DFT results

| Crystal | Symmetry | Method | Remark | Heat of formation [eV/atom] |
|---|---|---|---|---|
| trigonal CoAuSn2 | No. 164 | r2SCAN meta-GGA | - | -0.05 |
| UNiSn2 | P4/nmm | HSE06 hybrid DFT | not the ground state; doubtful: it includes the strain energy of another functional's geometry | -0.42 |
| rhombohedral Y4SeS2 | No. 166 | r2SCAN meta-GGA | - | -1.91 |
| cubic Zr3TiSe | No. 221 | N12 | - | 0.00 |
| tetragonal HfTiNbSn | No. 99 | N12 | - | -0.33 |
| orthorhombic Cu2SnS2Te | No. 44 | DFT (PBEsol) | - | -0.26 |
| triclinic BaSi7P10 | No. 1 | DFT (PBEsol) | - | -0.31 |
| monoclinic C3Cl3BrN2S3 | No. 11 | HSE06+D3(BJ) | - | 0.14 |
| K2PbSnGeSe4 | Cm | PET-MAD-S 1.6 (machine-learned potential) | - | -0.80 |
| orthorhombic BSF | No. 38 | SevenNet-l3i5+D3(BJ) (machine-learned potential) | - | -1.45 |
| monoclinic MgGeS3 | No. 15 | MACE-MPA-0 (machine-learned potential) | - | -0.71 |
| tetragonal MgAg2Cd | No. 123 | DFT-LDA | - | -0.19 |
| Hg8Ag | I4/mmm | DFT (PBEsol) | - | 0.04 |
| L12-ordered CoNi3 | - | r2SCAN+rVV10 | doubtful: it includes the strain energy of another functional's geometry | 0.02 |
| orthorhombic Cr2CN | No. 40 | PET-OMat-S (machine-learned potential) | - | -0.29 |
| orthorhombic TaNb3W2Mo6 | No. 71 | SevenNet-0 (machine-learned potential) | - | -0.17 |
| trigonal RaHg2P2 | No. 164 | HSE06 hybrid DFT | doubtful: it includes the strain energy of another functional's geometry | -0.38 |
| tetragonal La2FeIr4Sn3 | No. 115 | PET-OMat-S (machine-learned potential) | - | -0.49 |
| tetragonal Ge5SSe3Te | No. 107 | MACE-MPA-0 (machine-learned potential) | - | -0.18 |
| Cu2ZnTiS2Se2 | Ama2 | PET-OMat-S (machine-learned potential) | - | -0.61 |
| trigonal Ti2V2SSe7 | No. 156 | SOGGA | doubtful: it includes the strain energy of another functional's geometry | -0.86 |
| Zr4AuAsO2 | P-6m2 | LAK | doubtful: it includes the strain energy of another functional's geometry | -1.59 |
| TiCo4Cu | F-43m | SevenNet-l3i5 (machine-learned potential) | - | -0.13 |
| rhombohedral Mg3Al2Se6 | No. 146 | DFT (PBEsol) | - | -1.01 |